Simulation summary

* WSeS/ZrSSe bilayer: HSE06 with r2SCAN's spin-orbit shift theoretical Eg(ZrSSe) 1.376 eV, theoretical Eg(WSeS) 1.904 eV
* WSTe/phosphorene bilayer: HSE06 with r2SCAN's spin-orbit shift theoretical Eg(phosphorene) 1.554 eV, theoretical Eg(WSTe) 1.649 eV
* PtTe2 on HfSe2: HSE06 with r2SCAN's spin-orbit shift (remark: unreliable, as it has next to no gap) theoretical Eg(HfSe2) 1.132 eV, theoretical Eg(PtTe2) 0.646 eV
* HfS2/WS2 bilayer: HSE06 with r2SCAN's spin-orbit shift theoretical Eg(WS2) 2.044 eV, theoretical Eg(HfS2) 2.007 eV
* MoTeSe/HfSe2 bilayer: HSE06 with r2SCAN's spin-orbit shift theoretical Eg(HfSe2) 1.132 eV, theoretical Eg(MoTeSe) 1.592 eV
* SnSe2/ZrSe3 bilayer: HSE06 with r2SCAN's spin-orbit shift theoretical Eg(ZrSe3) 1.222 eV, theoretical Eg(SnSe2) 1.452 eV
* PtSe2 on GaTe: HSE06 with r2SCAN's spin-orbit shift theoretical Eg(GaTe) 2.105 eV, theoretical Eg(PtSe2) 1.741 eV
* WS2 on WSe2: HSE06 with r2SCAN's spin-orbit shift theoretical Eg(WSe2) 1.720 eV, theoretical Eg(WS2) 2.044 eV
* SiH/ZrS3 bilayer: HSE06 with r2SCAN's spin-orbit shift theoretical Eg(ZrS3) 2.013 eV, theoretical Eg(SiH) 2.907 eV
* ZrNCl/SbI3 bilayer: HSE06 with r2SCAN's spin-orbit shift theoretical Eg(SbI3) 2.416 eV, theoretical Eg(ZrNCl) 2.881 eV
* PbFI/TiNBr bilayer: HSE06 with r2SCAN's spin-orbit shift theoretical Eg(TiNBr) 1.597 eV, theoretical Eg(PbFI) 2.774 eV
* MoxW1−xS2 (x = 0.75)/SnSe2 bilayer: HSE06 with r2SCAN's spin-orbit shift theoretical Eg(SnSe2) 1.452 eV, theoretical Eg(Mo0.75W0.25S2) 2.064 eV